Calculated properties

r2SCAN meta-GGA predicts that the Σ53 (950)[001] symmetric tilt grain boundary in bcc Ta (remark: may depend on the cell's size) has a nearest-neighbor Ta-Ta distance (shortest) of 2.59 Å.